Computed values

Ta diffusion along the Σ7 (21-30)[0001] symmetric tilt grain boundary in hcp Ru; PBEsol (remark: the same calculation in r2SCAN missed its lab check); ΔE_seg (reference: most stable solute site in bulk Ru, negative = segregation favored) -1.14 eV
Cu diffusion along the coincidence-site-lattice interface between Ru(0001) and N-terminated TiN(111), matched at 16:13 surface cells, rotated by 13.9°, TiN strained by 0.3% and 0.3%; PBEsol (remark: the same calculation in r2SCAN missed its lab check; an idealized interface; not relaxed in its magnetic state); ΔE_seg (reference: most stable solute site in bulk Ru, negative = segregation favored) -0.72 eV
C diffusion along the coincidence interface of Ru(0001) with β-Si3N4(0001), matched at 25:3 surface cells, rotated by 30°, Si3N4 strained by 2.6% and 2.6%; RPBE (remark: the same calculation in r2SCAN missed its lab check; an idealized interface); ΔE_seg (reference: most stable solute site in bulk Ru, negative = segregation favored) -1.17 eV
Cu diffusion along the coincidence interface of Ru(0001) with N-terminated wurtzite AlN(000-1), matched at 4:3 surface cells, rotated by 30°, AlN strained by 0.5% and 0.5%; RPBE (remark: the same calculation in r2SCAN missed its lab check; an idealized interface); ΔE_seg (reference: most stable solute site in bulk Ru, negative = segregation favored) -0.64 eV